formula  symmetry  case  method  remark  result
GaBP2  R3m  +1.5% uniaxial strain along [11-20]  PET-MAD-S 1.6 (machine-learned potential)  -  cell volume per atom 15.9 Å³/atom
Cs2KLa3S6  C2/m  -  B3LYP  doubtful: it includes the strain energy of another functional's geometry  mixing energy relative to KLaS2 and CsLaS2 in the R-3m structure 13.35 meV atom⁻¹